We ran DFT (PBEsol) on Ru$_7$Ni (Pmmm) (remark: without LO-TO splitting) and found that its highest Γ-point phonon frequency is 236 1/cm.

When InAl$_4$N$_2$As$_3$ (I$\bar{4}$m2) is calculated with DFT-LDA (remark: without LO-TO splitting), the highest Γ-point phonon frequency is 536 1/cm.

We ran r2SCAN meta-GGA on Hg$_2$Be$_5$S$_7$ (I$\bar{4}$m2) (remark: without LO-TO splitting) and found that its highest Γ-point phonon frequency is 629 1/cm.

When SmFeSn (P4/nmm) is calculated with PET-OMat-S (machine-learned potential) (remark: without LO-TO splitting), the highest Γ-point phonon frequency is 194 1/cm.

When TaCu$_3$ (P$\bar{6}$m2) is calculated with PET-OMat-S (machine-learned potential) (remark: without LO-TO splitting), the highest Γ-point phonon frequency is 231 1/cm.

When FeNi$_8$Cu$_2$ (C2/m) is calculated with MACE-MPA-0 (machine-learned potential) (remark: without LO-TO splitting), the highest Γ-point phonon frequency is 247 1/cm.

When La8O8Te3S (P4/mmm) is calculated with MACE-MPA-0 (machine-learned potential) (remark: without LO-TO splitting), the highest Γ-point phonon frequency is 530 1/cm.

We ran PBEsol+D3(BJ) on C2H3P (Cmc21) (remark: without LO-TO splitting) and found that its highest Γ-point phonon frequency is 2954 1/cm.

When Zr$_2$FeNi$_9$ (P4/mmm) is calculated with MACE-MPA-0 (machine-learned potential) (remark: without LO-TO splitting), the highest Γ-point phonon frequency is 250 1/cm.

We ran PET-OMat-S (machine-learned potential) on Mg$_3$Pt$_3$Cu$_2$ (Immm) (remark: without LO-TO splitting) and found that its highest Γ-point phonon frequency is 309 1/cm.

We ran DFT (PBEsol) on NaCl-type tin monoarsenide (remark: without LO-TO splitting) and found that its highest Γ-point phonon frequency is 95 1/cm.

We ran PET-OMat-S (machine-learned potential) on YZn$_3$Al$_2$ (Cmmm) (remark: without LO-TO splitting) and found that its highest Γ-point phonon frequency is 346 1/cm.